First-principles data

| Compound | Case | Theory | Remark | Result |
|---|---|---|---|---|
| oxygen vacancy near the interface of (1-100)-oriented GaN with SiO2 | 4.3 Å deep in the a-SiO2 layer measured from interface 2, bonded to 2 Si | r²SCAN | one site in one model; a metastable level in HSE06; not converged with the cell's size; the same calculation in HSE06 missed its lab check | thermodynamic charge transition level ε(+2/+1) referenced to the GaN valence band maximum 2.14 eV |
| near-interface Ga dangling bond backed by three N, Si3N4 on the polar faces of GaN | 0.6 Å deep in GaN, interface 1, Ga-face (0001) GaN/Si3N4 | HSE | one site in one model; a metastable level; this method failed its lab check on Si and SiC | thermodynamic charge transition level ε(+1/0) referenced to the GaN valence band maximum 2.65 eV |